Calculations on a sheet of Ti2PSe2 (two layers, turned 180°, Se over P) with rVV10 yield a DOS near EF (about ±0.2 eV) of 0.427 states/eV per atom and an interlayer binding energy Eb of the two sheets of 0.460 J/m². With HSE06+D3(BJ), we obtain for a sheet of InSb2Se a DOS near EF (about ±0.2 eV) of 0.532 states/eV per atom. With r²SCAN, we obtain for an atomically thin sheet of PbSnSe2 (two layers, parallel, Pb over Sn) a DOS near EF (about ±0.2 eV) of 0.288 states/eV per atom. With HSE06+D3(BJ), we obtain for an atomically thin sheet of HfBiTe (two layers, parallel, Te over Hf) a DOS near EF (about ±0.2 eV) of 0.357 states/eV per atom. Calculations on an atomically thin sheet of Ni2AsSe2 with LDA (VWN) yield a DOS near EF (about ±0.2 eV) of 0.532 states/eV per atom. Calculations on an atomically thin sheet of MnSeTe (two layers, parallel, Se over Se) with r2SCAN+rVV10 yield a DOS near EF (about ±0.2 eV) of 0.364 states/eV per atom, a spin polarisation in the vicinity of the Fermi level of 77.14 %, a largest local magnetic moment (spin contribution) of 3.566 μB and an interlayer binding energy Eb of the two sheets of 0.374 J/m². Calculations on a sheet of Mn2Ga2Se5 (two layers, parallel, Se over a deeper Se) with r2SCAN+rVV10 yield a DOS near EF (about ±0.2 eV) of 0.057 states/eV per atom, a largest local magnetic moment (spin contribution) of 4.525 μB and an interlayer binding energy Eb of the two sheets of 0.261 J/m². Calculations on an atomically thin sheet of TaNbCSe2 (two layers, turned 180°, Se over Nb) with LDA yield a DOS near EF (about ±0.2 eV) of 0.229 states/eV per atom. With rVV10, we obtain for a sheet of NiTe (two layers, parallel, Te over Ni) a DOS near EF (about ±0.2 eV) of 0.863 states/eV per atom and an interlayer binding energy Eb of the two sheets of 0.631 J/m². With LDA, we obtain for an atomically thin sheet of InSb2Te4 (remark: doubtful) a DOS near EF (about ±0.2 eV) of 0.532 states/eV per atom. With rev-vdW-DF2, we obtain for a sheet of TaS2 (two layers, turned 180°, S over S) a DOS near EF (about ±0.2 eV) of 0.799 states/eV per atom and an interlayer binding energy Eb of the two sheets of 0.252 J/m². Calculations on an atomically thin sheet of Ni2SnTe2 (two layers, parallel, Te over Te) with LDA yield a DOS near EF (about ±0.2 eV) of 0.676 states/eV per atom and an interlayer binding energy Eb of the two sheets of 0.236 J/m². With LDA, we obtain for an atomically thin sheet of NbSeTe (two layers, turned 180°, Se over Nb) a DOS near EF (about ±0.2 eV) of 1.030 states/eV per atom. Calculations on a sheet of SnGeTe2 (two layers, parallel, Sn over a deeper Te) with vdW-DF2 yield a DOS near EF (about ±0.2 eV) of 0.228 states/eV per atom. Calculations on an atomically thin sheet of CoSe (two layers, turned 180°, Se over Co) with r²SCAN yield a DOS near EF (about ±0.2 eV) of 0.824 states/eV per atom. With r2SCAN+rVV10+SOC, we obtain for an atomically thin sheet of Mn2SSe2 a DOS near EF (about ±0.2 eV) of 0.279 states/eV per atom, a largest local magnetic moment (spin contribution) of 3.994 μB and a largest magnitude of the atomic orbital moment μL of 0.014 μB.